SrRuSn<sub>3</sub> in No. 107
functional: GGA-PBEsol
E<sub>form</sub>: -0.38 eV atom⁻¹

Hf<sub>3</sub>CO<sub>2</sub> in No. 139
functional: r²SCAN
E<sub>form</sub>: -1.93 eV atom⁻¹